{"formula": "monoclinic Ta2PdSe6", "sg": "C2/m", "case": "V_Ta[0], 27 atoms per supercell", "xc": "r2SCAN+rVV10", "DOS near EF (about ±0.4 eV) [states/eV per atom]": 0.232}
{"formula": "trigonal PdAu3In3Sn3", "sg": "P3m1", "case": "Au_In[0] (next to 4 Au, 3 In and 3 Sn), 30 atoms per supercell", "xc": "r2SCAN+SOC", "DOS near EF (about ±0.4 eV) [states/eV per atom]": 0.321}